## Cs2Sb2STe3 (space group No. 1)
PBE0-1/3 results
calculated band gap: 3.02 eV

## MgO (magnesium oxide) (space group No. 225)
LDA results
calculated band gap: 5.04 eV
lab value: band gap = 7.8 eV (direct)